Computed values

Calculations on Mg₄CdZnS₆ [P2/m] (at p = 4 GPa) with optB88-vdW yield an electron effective mass m* of 0.30 m0.
With EV93, we obtain for CaGa4O7 [C2/c] (+1.5% uniaxial strain along [010]) an electron effective mass m* of 0.39 m0.
Calculations on ordered Rb₁.₅KLi₀.₅As [R-3m] (same cell size and shape as Rb₃K₂LiSb₂) with TASK yield an electron effective mass m* of 0.28 m0.
Calculations on Al₂SnS [I-42d] with DFT (PBEsol) yield an electron effective mass m* of 0.30 m0.